First-principles data

PBEsol ΔSCF on r²SCAN geometries predicts that silicon at the nitrogen position in wurtzite aluminum nitride (P63mc, no. 186) (charge -1, atom: Al with 3 N at 1.89 to 1.90 Å and 1 Si at 2.19 Å, 2.2 Å from the defect) (remark: such values missed their lab check, which had only other elements) has a ΔBE(Al 2p) vs. defect-free bulk of -1.44 eV.
r²SCAN ΔSCF gives C on O's site in alpha-Al2O3 (R-3c) (charge +2, atom: Al with 5 O at 1.78 to 2.01 Å and 1 C at 2.06 Å, 2.0 Å from the defect) (remark: such values missed their lab check, which had only other elements) a ΔBE(Al 2p) vs. defect-free bulk of 0.74 eV, an initial-state component of the aluminum 2p XPS chemical shift, referenced to the defect-free host of 0.93 eV and a final-state term of the Al 2p CLS (referenced to the defect-free bulk) of -0.19 eV.